Calculations on a (311̄)-oriented surface of monoclinic Ga₂GeO₅ (C2/c) with r2SCAN yield a surface energy of 1.38 J/m².